| Crystal | Space group | Case | Method | Remark | Result |
|---|---|---|---|---|---|
| rutile TiO₂ | - | Y_Ti center, charge 0, spin 1/2, about C1 symmetry, nucleus: O with 3 Ti at 1.93 to 2.04 Å, 2.73 Å from the atom with the most spin | PBEsol on HSE06 geometries | - | ¹⁷O isotropic hyperfine coupling constant -4.09 MHz; ¹⁷O anisotropic HFCC A_aniso (A∥ = A_iso + 2A_aniso) -7.04 MHz; eQV_zz/h at the ¹⁷O nucleus 0.90 MHz; Voronoi spin population of the atom 0.044 electrons |
| bare Co(0001) surface | - | reaction NH3 → NH2* + H* (dissociative adsorption), 0.84 nm² cell | transition-state theory on RPBE//r²SCAN+rVV10 | r2SCAN+rVV10 missed its lab check on barriers | log k (base 10, s⁻¹) referenced to the adsorbed state, T = 400 °C 3.6 |
| polar orthorhombic (Pca21) Hf0.5Zr0.5O2 with Sr on 3.12% of the cation sites and compensating vacancies on 1.56% of the O sites | - | (111) film at +2% biaxial strain, one quasi-random Zr16Hf15SrO63 cell, uniform polarization reversal with oxygen crossing the cation planes, through Pbcm | r2SCAN | not checked against measurements | polarization switching barrier 164.6 meV per formula unit; energy of the polarization-reversed state with respect to the starting state, for a fixed dopant arrangement -0.5 meV per formula unit; c-axis spontaneous polarization, half the polarization change on switching 70.6 μC/cm² |
| m-ZrO₂ | - | Al_Zr–Hᵢ center, charge -1, spin 1/2, about C1 symmetry | HSE06 | this charge is never the stable one | total net spin on aluminum atoms 0.00 electrons; total net spin on hydrogen atoms 0.01 electrons; total net spin on oxygen atoms 0.29 electrons; total net spin on zirconium atoms 0.70 electrons |
| Si | - | B_Si–Feᵢ center, charge +1, Cs but nearly C3v symmetry, atom: the defect's B, with 4 Si and 1 Fe as neighbours | r2SCAN | - | single-atom spring constant k_max along the stiffest direction with all other atoms clamped 13.6 eV/Å²; middle eigenvalue of the on-site force-constant matrix with all other atoms held fixed 9.83 eV/Å²; self-force constant along the softest principal axis with the rest of the lattice frozen 8.73 eV/Å² |
| zinc-blende ZnS(110) with one H₂S per top-layer Zn, one third dissociated to SH + H | - | O atom (bonded to S and Zn of the surface) of reacted O3 (split into HO2 (with H from the slab, on S) and HOS (with SH from the slab, on Zn)), coverage 0.82 per nm² | r²SCAN ΔSCF on r²SCAN+rVV10 geometries | not checked against measurements; the surface is metastable, as it has a lower form; other products may be lower | O 1s core-level shift (CLS) from O bonded to O in the free O₃ molecule -4.16 eV; initial-state contribution to the O 1s core-level shift relative to O bonded to O in gas-phase O₃ -1.80 eV; screening contribution to the O 1s binding energy shift vs. O bonded to O in gaseous O₃ -2.36 eV |
| cubic Sc₂O₃ | No. 206 | Al_Sc–N_O center, in its lowest form at each charge | HSE06 | the supercell may bias an open shell's anisotropy; not checked against measurements | min eig(P_ij), elastic dipole tensor, q = +2, E_F − E_VBM = 0 (positive for expansion) -8.0 eV; intermediate principal double-force moment of the defect (elastic dipole, positive = expansive), charge +2, Fermi level at the top of the valence band -0.6 eV; maximum eigenvalue of the elastic dipole tensor P_ij for q = +2 and E_F = E_VBM (positive = expansive) 7.5 eV |
| F₂ on aminated monoclinic-phase HfO₂(001), 3.8 μ₂-NH₂ and 3.8 μ₂-OH per nm² | - | coverage 0.95 per nm², intact | ωB97M-V//r²SCAN+rVV10 | not checked against measurements; the surface is metastable, as it has a lower form; at best metastable, as a reacted form is lower in r2SCAN+rVV10 | binding energy to the surface (negative if bound) 0.16 eV |
| reaction Zn(C2H5)2(g) + 1/2 [NiCl2]2(g) → Ni(s) + ZnCl2(g) + C2H4(g) + C2H6(g) | - | - | optB88-vdW//rev-vdW-DF2 | this method missed its lab check, putting depositions too far uphill | E_elec(products) − E_elec(reactants) -2.30 eV; ΔG at 200 °C with each gas at 1 bar -3.06 eV; ΔG at 300 °C with each gas at 1 bar -3.21 eV; ΔG at 400 °C with each gas at 1 bar -3.36 eV |
| reaction AlH(CH3)2* → AlH(CH3)* + CH3* on Al-terminated γ-TiAl(110) precovered with 7.3 I per nm² | - | 1.37 nm² cell | rev-vdW-DF2 | this method missed its lab check on clean surfaces' barriers; the surface itself rearranges; the layer rearranges into a lower form than its reference; an adsorbed state may be short-lived; the layer has a lower arrangement that the search missed; the barrier may be too high, as the path starts above the reactants' lowest state; counts from the reactant's rearranged layer; the top may be too high, as its layer is in a higher form than the reactant's; the search may have missed a lower arrangement of the layer; may include a further rebuilding of the surface; no saddle was found on the path | energy of the highest point on the proposed path relative to the adsorbed reactant 1.25 eV |
| second transition state in the aqueous cleavage of the Si-O bond of Si(OH)3-OSn(OH)3 (a cluster model of a silicate of Sn) by HF | - | 3 further explicit waters, etchant at 1 mol/L, associative path; at this point: 2 H transfers | ωB97M-V/SMD//B3LYP-D4 | - | Si-O Wiberg bond order (bond to the leaving group) 0.58; partial charge on the central Si from IAO population analysis 1.90 e; IAO charge on the leaving O -1.00 e |
| Al atom dissolved interstitially in amorphous MgAl₂O₄ | - | charge +3, mean over cells | r²SCAN+rVV10 on r²SCAN geometries | not checked against measurements; a learned potential made the glass; a lower path may be missing | activation barrier for moving 10 Å from the ground-state site 3.23 eV |
| aqueous oxidation of the Si-B bond of SiH2(OH)-BH3⁻ (a cluster model of boron-doped silicon) by H2O2 with HF | - | 3 further explicit waters, etchant at 1 mol/L, its parts already together, one-step oxidation | ωB97M-V/SMD//B3LYP-D4 | this method missed its lab check; probably too high, as this functional overestimates saddles with a long O-O bond | electronic energy of the transition state relative to the separated reactants (Si-O forms, B-O forms, Si-B breaks, O-O breaks and H transfer) 79.8 kJ/mol |
| amorphous In-Ga-Zn-O (In:Ga:Zn = 2:1:2) | - | Ga atom (bonded to 5 O; 3.45 Å from the defect) at interstitial H (charge +1; as a hydroxyl; nearest metals Zn at 2.5 Å, Zn at 2.5 Å, Ga at 2.5 Å, In at 2.7 Å and In at 3.2 Å) | r2SCAN | not checked against measurements; a learned potential made the glass; without the cell's charged background, about 0.2 eV higher per unit of positive charge; with the core hole its sign may differ | initial-state chemical shift of the Ga 1s binding energy from its mean in the defect-free film 0.12 eV; initial-state ΔBE(Ga 1s) vs. the same atom without the defect 0.05 eV |
| H* on Al-terminated Al₃Ta(110) with C₂H₅* preadsorbed at a coverage of 4.3 nm⁻² | - | 1.4 nm² cell | r²SCAN+rVV10//rev-vdW-DF2 | the same calculation in rev-vdW-DF2 missed its lab check on clean surfaces | reaction energy of formation from gaseous H₂ -0.49 eV; change in adsorption energy relative to the clean surface (positive = weaker binding) -0.54 eV |
| pristine Rh(111) | - | ordered monolayer of the sulfonic acid C8H18O3S (R-SO3H → RSO3* + ½ H2, R = octyl), 4.6 molecules per nm², 2 per cell | r²SCAN+rVV10 on rev-vdW-DF2 geometries | this kind of calculation missed its lab check; such changes were mostly too negative | work-function modification Δϕ due to the coating -1.40 eV |
| amorphous In-Ga-Zn-O (In:Ga:Zn = 1:3:2) | - | O atom (bonded to 2 Ga and 1 Zn at 1.80 to 1.98 Å), defect-free, quenched sample 6 | r2SCAN | such values missed their lab check; a learned potential made the glass | nuclear quadrupole coupling constant C_Q of ¹⁷O 3.91 MHz; η_Q 0.72 |
| Ir(100) slab, initially bare, with I surface coverage of 10.2 atoms per square nanometre | - | 1.18 nm² cell | r²SCAN+rVV10 | a rebuilt layer, which a real surface needn't reach | mean Bader charge before modification of surface Ir bonded to 1 I of the added atoms -0.06 e; mean Bader charge of surface Ir bonded to 1 added I, after modification -0.02 e; mean Ir–Ir back-bond length before modification, for back bonds that stay intact, surface Ir bonded to 1 of the added I 2.672 angstrom; final mean length of surviving Ir–Ir back bonds at surface Ir coordinated by 1 added I 2.682 angstrom |
| theta-TaN(0001) terminated by Ta | - | ordered monolayer of the carboxylic acid C5H10O2 (R-COOH → RCOO* + ½ H2, R = butyl), 5.38 molecules per nm², 2 per cell | optB88-vdW on rev-vdW-DF2 geometries | not checked against measurements; the uncoated surface has a lower, rebuilt form; a carboxylate has bent over, and binds through its carbon too | ΔE_rxn per molecule (vs uncoated surface + gas, negative if favourable) -3.24 eV |
| CdSe | P63mc | Sb on Se's site at the I2 stacking fault on (0001), charge -1 | HSE06 on r²SCAN geometries (VASP) | not checked against measurements; uncertain by about 0.01 eV from the potential step across the fault | dopant segregation energy at the site closest to the fault plane, taken from the side of the polar fault with the lower dopant energy, negative values meaning segregation is favored 0.005 eV; minimum segregation energy over sites near the planar fault, for the side of the polar fault on which the defect has the lower energy, negative if bound to the fault -0.009 eV |
| single silver adatom at an A-type step, with its square microfacet, on Re(0001) | - | - | RPBE | the same calculation in r2SCAN+rVV10 missed its lab check on barriers | migration barrier on the upper terrace, by hopping 0.086 eV; diffusion barrier for hopping along the lower step edge 0.276 eV; downhill hopping barrier across the step, from the upper edge 0.199 eV; step-edge (Ehrlich–Schwoebel) barrier for interlayer hopping, descent saddle minus terrace saddle 0.110 eV |
| amorphous In-Ga-Zn oxide (In:Ga:Zn = 5:1:3) | - | O atom (of those within 4 Å) whose 1s level changes most at an O vacancy holding one H (charge +1) | r2SCAN | such values missed their lab check; a learned potential made the glass; some sites aren't minima in HSE06; some sites include a lasting rearrangement of the glass | mean absolute nuclear quadrupole coupling constant C_Q of oxygen-17 across 18 sites 3.34 MHz; minimum absolute nuclear quadrupole coupling constant C_Q of oxygen-17 among 18 sites 1.27 MHz; upper end of the range of ¹⁷O C_Q magnitudes across 18 sites 5.65 MHz; 1σ scatter of absolute ¹⁷O C_Q values over 18 sites 1.33 MHz; mean magnitude of the ¹⁷O quadrupolar coupling constant C_Q over the 4 sites coordinated by 3 In and 1 Zn 2.13 MHz |
| reaction CuCl* + H* → Cu* + HCl* on Al/Cu-terminated θ-CuAl2(101) | - | - | rev-vdW-DF2 | the saddle is only one stage's, and another may be higher; DFT didn't follow the whole path | d(Cu–Cl) at the transition state for the bond being cleaved 2.43 angstrom; length of the forming Cl-H bond in the transition state 1.49 angstrom; transition-state imaginary-mode wavenumber with immobile slab atoms, sign dropped 497 1/cm; Q_ads^TS (Bader, net) -0.99 e; ZPE correction to the forward barrier -0.10 eV |
| CH₃C(CH)N adsorbate on the Co/Si-terminated CoSi₂(110) facet | - | - | rev-vdW-DF2 | this method missed its lab check | formation energy relative to CH₄(g), NH₃(g) and H₂(g) 2.21 eV |